DFT results

Formula & Space group & Method & Shear elastic modulus [GPa] & E-modulus [GPa] \\
\hline
tetragonal scandium monotelluride & P4/nmm, no. 129 & PBEsol & 37 & 93 \\
rhombohedral Ru$_{4}$WZrScLu & R3m, no. 160 & r²SCAN & 91 & 237 \\
Sc4Te5Se & C2/m & r2SCAN+rVV10 & 26 & 64 \\
cubic SnRa$_{3}$O & Pm-3m, no. 221 & r2SCAN+rVV10 & 26 & 63 \\